First-principles data

[PBEsol ΔSCF on r2SCAN+rVV10 geometries] Ge(100)-(2×1) with every dimer capped by one OH and one H, the OH groups aligned on one side of the row, surface Ge atom (bonded to H and 2 Ge, and to F of the adsorbate; 1.5 Å below the adsorbate-free surface's top heavy atom) beside reacted XeF2 (split into Xe (with no bond to the surface) and 2 × F (on Ge)), θ = 0.78 nm⁻² (remark: its lab check passed, but had no case like this; a 3p hole stands in for the 3d one; other products may be lower): EB(Ge 3d5/2) (adsorbate-free surface E_vac = 0, calibrated to one experimental line) = 34.67 eV, ΔEB(Ge 3d5/2) relative to the substrate line = 0.80 eV